Calculated properties

crystal & space group & theory & remark & result \\
\hline
MgZnSn2Se3Te & Cm & HSE12s & - & hole mass (harmonic mean over directions) 0.292 m_e \\
Mg3Zn5S7Se & P3m1 & DFT (r2SCAN) & - & hole mass (harmonic mean over directions) 0.488 m_e \\
ordered P$_2$Se$_{0.75}$S$_{0.25}$ & Cm, no. 8 & vdW-DF3-opt2 & doubtful: the gap is so narrow that the bands may be inverted & hole mass (harmonic mean over directions) 0.311 m_e \\
WMg$_2$CaO$_6$ & R3, no. 146 & vdW-DF2 & doubtful & hole mass (harmonic mean over directions) 4.510 m_e \\
ordered Ga$_{0.5}$Al$_{0.5}$P$_{0.5}$Sb$_{0.5}$ & R3m, no. 160 & DFT (LDA) & - & hole mass (harmonic mean over directions) 0.150 m_e; shear modulus (Hill average) 40.51 GPa; Young's modulus (Hill average) 101.8 GPa; elastic constant C11 130.7 GPa; elastic constant C12 42.39 GPa \\
PbZnK$_2$O$_4$ & P2/m, no. 10 & DFT-PBEsol & - & hole mass (harmonic mean over directions) 1.335 m_e; shear modulus (Hill average) 38.73 GPa; Young's modulus (Hill average) 101.5 GPa; Poisson's ratio (Hill average) 0.310; longitudinal speed of sound in a polycrystal 4.809 km/s \\
Ti$_3$Pb$_2$O$_8$ & C2/m, no. 12 & MN15-L & - & hole mass (harmonic mean over directions) 0.640 m_e \\
ScK$_2$RbBr$_6$ & R3, no. 146 & r²SCAN+SOC & doubtful & hole mass (harmonic mean over directions) 8.925 m_e \\
Hg$_2$Zn$_3$BeS$_5$Se & Cm, no. 8 & r²SCAN+rVV10 & doubtful & hole mass (harmonic mean over directions) 0.401 m_e \\
Na2TiSe3 & Imm2 & DFT-PBEsol & doubtful & hole mass (harmonic mean over directions) 1.004 m_e \\
ZnLi$_2$SiS$_4$ & I$\bar{4}$2m, no. 121 & vdW-DF2 & - & hole mass (harmonic mean over directions) 1.401 m_e; shear modulus (Hill average) 23.91 GPa; Young's modulus (Hill average) 61.00 GPa; elastic constant C11 69.77 GPa; elastic constant C12 41.35 GPa \\
Sc3Al3N2O6 & C2/m & r²SCAN+D3(BJ)-ATM & - & hole mass (harmonic mean over directions) 1.436 m_e \\